Sc4Fe2InAl in Pmmm, orthorhombic, (010)-plane biaxial strain: +2.4%, cell clamped out of plane by MACE-MPA-0 (machine-learned potential) → energy difference ΔE with respect to the unstrained lattice 11.82 meV atom⁻¹, average in-plane stress (tensile positive) 4.051 GPa
4H-SiC in P63mc, -0.8% biaxial strain in the (0001) plane by PET-OMat-S+D3(BJ) (machine-learned potential) → energy difference ΔE with respect to the unstrained lattice 2.536 meV atom⁻¹, average in-plane stress (tensile positive) -5.018 GPa
Zn5S4Se in I-4m2, +1.2% biaxial strain in the (001) plane by PET-OMat-S (machine-learned potential) → energy difference ΔE with respect to the unstrained lattice 1.608 meV atom⁻¹, average in-plane stress (tensile positive) 1.007 GPa
GeSn5 in P3m1, -4.5% uniaxial strain along [0001], other dimensions held by GFN1-xTB (tight binding) → energy difference ΔE with respect to the unstrained lattice 17.09 meV atom⁻¹, tension-positive uniaxial stress -3.874 GPa